Calculated properties

Pb4Sn2S3Se3 in Cm by LDA (remark: doubtful: it includes the strain energy of another functional's geometry) → ΔEf -0.55 eV atom⁻¹
In3PtMn2 in P4/mmm, on the lattice of Mn2NiIn3 by r2SCAN → average nearest-neighbor distance 2.838 Å, average Pt-site bond length (12 nearest neighbors) 2.903 Å